First-principles data

We ran r2SCAN on RbCuTiTe3 [C2221] (remark: without LO-TO splitting) and found that its highest-frequency Γ mode without LO–TO splitting is 321 cm^-1. We ran r2SCAN on NbGeSb [P4/nmm] and found that its calculated density is 8.31 g/cm^3, its formation energy with respect to competing phases is -47 meV atom⁻¹, its cohesion energy is 4.66 eV/atom and its electronic DOS g(EF) is 0.23 per eV per atom. We ran rev-vdW-DF2 on TaMoS4 [Pmma] and found that its net magnetic moment μ is 0.00 Bohr magnetons per atom. We ran r2SCAN+rVV10 on Cs2PbGeBr6 [Fm-3m] and found that its conduction-band effective mass is 0.24 m_0. We ran r2SCAN on PdAl2 [Fm-3m] and found that its cell volume per atom is 17.1 A^3/atom. We ran r2SCAN+D4 on 2H-LiNbS2 [P63/mmc] and found that its m*_DOS,e is 2.01 m_0, its minimum energy separation to the next conduction band for states near the CBM is 0.45 eV, its effective electron mass mn* in the direction of lowest mass is 0.49 m_0, its electron effective mass in the heaviest direction is 0.71 m_0, its energy separation to the next conduction band at the CBM is 0.73 eV and its hole density-of-states effective mass is 0.57 m_0. We ran r2SCAN+rVV10 on NaBa2N [P-3m1] and found that its minimum plasma energy over polarizations is 1.08 eV, its planar-surface αs is 58 %, its plasmonic figure of merit −ε′/ε″ at 1550 nm is 1.03, its optical reflectivity at a wavelength of 1550 nm is 72 % and its ΔR between polarizations at 1550 nm is 46 points. We ran r2SCAN+rVV10 on MnCl3 [Cc] and found that its formation energy from the elements is -1.38 eV/atom.